Calculated properties

| Compound | Symmetry | Case | Method | Remark | Result |
|---|---|---|---|---|---|
| kappa-phase Zr9Mo4B(10-10) | - | outermost layer 2 Zr, subsurface 2 Zr | r²SCAN | - | work function 3.3 eV |
| tetragonal BaLa2ZnS5 | I4/mcm | Li substituting for Zn | HSE | - | transition level above valence band (+1/-1) 0.28 eV; transition level below conduction band (+1/-1) 2.05 eV |
| triclinic Ge8Se7S | P-1 | - | r²SCAN+rVV10 | - | calculated band gap 1.1 eV |
| enargite-type Cu3PS4 | - | interstitial Li, at the chemical potential limit most favorable to the defect | r²SCAN with HSE06 band edges | further charges may be stable | formation energy with Fermi level at valence band top (charge +1) 0.26 eV |